Computed values

We ran r2SCAN on a Ga atom (bonded to 5 O; 3.35 Å from the defect) at an O vacancy (charge +2; the missing O was bonded to 1 In and 2 Ga; nearest metals Ga at 2.1 Å, Ga at 2.2 Å, In at 2.9 Å, In at 3.3 Å and Ga at 3.4 Å) in amorphous indium gallium oxide with an atomic In:Ga ratio of 1:2 (remark: such values missed their lab check; a learned potential made the glass) and found that its quadrupole coupling C_Q of ⁷¹Ga is -29.0 MHz and its field-gradient asymmetry η is 0.59.